First-principles data

TiCuAg (P4/nmm)
functional: r²SCAN
lightness (L*): 86
a*: -4
colour coordinate b*: 10
CIELAB chroma C*: 10

Ti₅Sn₃Se (P6₃/mcm)
functional: r²SCAN
lightness (L*): 74
a*: 1
colour coordinate b*: 1
CIELAB chroma C*: 1

Sc₃PdGa₃Ge₂ (P6̄2m)
functional: r²SCAN
lightness (L*): 77
a*: 2
colour coordinate b*: -2
CIELAB chroma C*: 3

TaP (P-6m2)
functional: r²SCAN
lightness (L*): 75
a*: 0.00
colour coordinate b*: 4
CIELAB chroma C*: 4

antiperovskite Mn₃PtN (Pm3̄m)
functional: r²SCAN
lightness (L*): 77
a*: 2
colour coordinate b*: 4
CIELAB chroma C*: 4

ScCoGa₅ (P4/mmm)
functional: r²SCAN
lightness (L*): 78
a*: -1
colour coordinate b*: -5
CIELAB chroma C*: 5

LaZnAlGe₂ (P3m1)
functional: r²SCAN
lightness (L*): 75
a*: -1
colour coordinate b*: -3
CIELAB chroma C*: 4

L21 YCu₂In
functional: r²SCAN
lightness (L*): 78
a*: -7
colour coordinate b*: 7
CIELAB chroma C*: 10